CoNi2PdN (No. 123)
functional: r2SCAN + SOC
orbital moments (spins along c, Co): 0.083 μB
orbital moments (spins along c, Pd): 0.026 μB
orbital moments (spins along a, Co): 0.050 μB

ZrCoAu (No. 63)
functional: r2SCAN + SOC
orbital moments (spins along c, Zr): -0.008 μB

Co2Rh3Pd (No. 63)
functional: r2SCAN + SOC
orbital moments (spins along a, Pd): 0.022 μB
orbital moments (spins along b, Pd): 0.022 μB

ScFe6Ge4 (No. 166)
functional: r2SCAN + SOC
orbital moments (spins along c, Fe): 0.061 μB
orbital moments (spins along a, Fe): 0.063 μB

WCrNiIr (No. 47)
functional: r2SCAN + SOC
orbital moments (spins along b, W): -0.023 μB
orbital moments (spins along b, Cr): 0.018 μB
orbital moments (spins along b, Ir): 0.017 μB
orbital moments (spins along a, W): -0.032 μB

HfMnAs2 (No. 164)
functional: r2SCAN + SOC
orbital moments (spins along c, Hf): -0.007 μB
orbital moments (spins along c, Mn): 0.014 μB
orbital moments (spins along a, Mn): 0.024 μB

Na2Mn2OSe2 (No. 139)
functional: r2SCAN + SOC
orbital moments (spins along c, Mn): 0.004 μB
orbital moments (spins along a, Mn): 0.008 μB

NaGdSe2 (No. 166)
functional: r2SCAN + SOC
orbital moments (spins along [0.10 0.20 1], Gd): 0.020 μB
orbital moments (spins along a, Gd): 0.018 μB